Computed values

Calculations on a rearranged form of bare β-Si3N4(0001), after replacing 2 N by 3 O at 2.0 places per nm² (1.50 nm² cell) with r2SCAN+rVV10 (remark: a rebuilt layer, which a real surface needn't reach; from a provisional projection) yield an ICOHP(O-Si), mean for added O bonded to 2 Si of -8.64 eV and a mean ICOBI per O–Si bond, added O with 2 Si neighbors of 0.76.